HSE predicts that a (11-20) slab of ordered MgS<sub>0.5</sub>Te<sub>0.5</sub> (R3m) (8.5 Å thin film) has a computed minimum direct band gap of 3.253 eV. HSE06+D3(BJ) predicts that the neutral mercury vacancy (VHg) in HgP<sub>2</sub> (P-3m1) (supercell of 27 atoms, under phosphorus-rich conditions) (remark: doubtful: it includes the strain energy of another functional's geometry) has an E<sub>form</sub> of 0.74 eV. PET-OMat-S (machine-learned potential) gives the neutral iridium vacancy (VIr) in B2 IrSc (Pm-3m) (supercell of 32 atoms, under iridium-rich conditions) an E<sub>form</sub> of 1.90 eV. GGA-PBEsol predicts that a lutetium-on-uranium substitution (LuU) in cubic Laves phase uranium dialuminide (1-in-8 replacement) has a DOS near E<sub>F</sub> (about ±0.4 eV) of 1.703 states/eV per atom, a near-E<sub>F</sub> spin polarization of 42.06 %, a cell spin magnetic moment of 15.84 μ_B and a maximum site-projected spin moment of 1.924 μ_B. r2SCAN+rVV10 gives an antimony-on-silicon substitution (SbSi) in MgCa<sub>2</sub>BaSi<sub>2</sub>O<sub>8</sub> (P-3) (1-in-6 replacement) a cell spin magnetic moment of 1 μ_B and a maximum site-projected spin moment of 0.253 μ_B. HSE predicts that a (11-20) slab of Ni<sub>2</sub>CoRu (R-3m) (5.1 Å thin film) (remark: doubtful) has a WF of 4.13 eV. HSE gives FeAl3 (P42/mnm) a computed max. energy gap near E<sub>F</sub> of 0.705 eV and a computed highest occupied to lowest unoccupied eigenvalue gap of 0.705 eV. GGA-PBEsol gives a manganese-on-vanadium substitution (Mn<sub>V</sub>) in K<sub>2</sub>H<sub>2</sub>VOF<sub>5</sub> (C2/c) (1-in-4 replacement) a cell spin magnetic moment of 10 μ_B and a maximum site-projected spin moment of 3.767 μ_B.